{"compound": "Au2TeSe", "space_group": "Cmc2_1", "method": "HSE", "remark": "doubtful: it relaxed to a cell whose proportions differ from the given one's by over 8%", "calculated VBM–CBM gap [eV]": 0.00}
{"compound": "InSr2NaI2Br4", "space_group": "P1", "system": "1 GPa", "method": "DD-r2SCANH", "calculated VBM–CBM gap [eV]": 5.08}
{"compound": "GaNi4Nb", "space_group": "P-1", "method": "r²SCAN", "calculated VBM–CBM gap [eV]": 0.00}
{"compound": "Ru2Ta", "space_group": "P6_3/mmc", "method": "HISS+SOC", "calculated VBM–CBM gap [eV]": 0.00}
{"compound": "Ga2In5Sb3As4", "space_group": "R3m", "method": "r2SCAN50", "calculated VBM–CBM gap [eV]": 1.41}
{"compound": "InGaS2Se", "space_group": "Cm", "system": "+1.5% biaxial strain in the (001) plane", "method": "DD-RSH-CAM", "calculated VBM–CBM gap [eV]": 1.82}
{"compound": "LuFCl2", "space_group": "C2/c", "method": "GGA-PBEsol", "calculated VBM–CBM gap [eV]": 4.86}
{"compound": "RuMo2NbN4", "space_group": "P3m1", "method": "HSE12s", "calculated VBM–CBM gap [eV]": 0.00}
{"compound": "GaCuBaGe2", "space_group": "I-4m2", "system": "keeping the BaAgGaGe2 lattice", "method": "AM05", "calculated VBM–CBM gap [eV]": 0.00}
{"compound": "Mg3Ti3In2", "space_group": "Amm2", "method": "r²SCAN", "calculated VBM–CBM gap [eV]": 0.00}
{"compound": "GaAlY4Si4", "space_group": "C2/m", "method": "GGA-PBEsol", "calculated VBM–CBM gap [eV]": 0.00}
{"compound": "Al2ScCNO", "space_group": "R-3m", "system": "under uniaxial strain of +3% in the [11-20] direction, other dimensions fixed", "method": "HSE", "calculated VBM–CBM gap [eV]": 0.99}
{"compound": "LiAu4", "space_group": "I4/mmm", "method": "GGA-PBEsol", "calculated VBM–CBM gap [eV]": 0.00}
{"compound": "MgCdO2", "space_group": "R3m", "system": "at 4 GPa", "method": "CAM-B3LYP", "calculated VBM–CBM gap [eV]": 5.27}
{"compound": "CoHf2", "space_group": "I4/mcm", "method": "PBEsol+DMFT", "calculated VBM–CBM gap [eV]": 0.00, "experiment": "CoHf2 (E9_3, Fd-3m): band gap 0 eV (a metal, no gap)"}
{"compound": "Al3GaSb4", "space_group": "Pmm2", "method": "MN15", "calculated VBM–CBM gap [eV]": 2.53}
{"compound": "Cu6BSn2", "space_group": "Fm-3m", "method": "r2SCAN+rVV10", "calculated VBM–CBM gap [eV]": 0.00}
{"compound": "Sc3Ir2Cu", "space_group": "Cmmm", "method": "HSE", "calculated VBM–CBM gap [eV]": 0.00}
{"compound": "Sc2Ni3Rh3B4", "space_group": "Cmmm", "method": "r2SCAN-L", "calculated VBM–CBM gap [eV]": 0.00}
{"compound": "TlScLi2S2Se2", "space_group": "P1", "method": "GGA-PBEsol", "calculated VBM–CBM gap [eV]": 1.54}
{"compound": "AlB2-type TaB2", "system": "under uniaxial strain of -3% in the [11-20] direction, other dimensions fixed", "method": "HSE", "calculated VBM–CBM gap [eV]": 0.00, "experiment": "unstrained TaB2 (P6/mmm): band gap 0 eV (metallic, no gap)"}
{"compound": "TaAu", "space_group": "P21/m", "system": "on the lattice of VAu", "method": "HSE", "calculated VBM–CBM gap [eV]": 0.00}
{"compound": "MgMoN2", "space_group": "P63/mmc", "system": "-3% biaxial strain in the (10-10) plane", "method": "DSH", "calculated VBM–CBM gap [eV]": 1.22}
{"compound": "AcNaPH", "space_group": "P4/nmm", "method": "GGA-PBEsol", "calculated VBM–CBM gap [eV]": 0.88}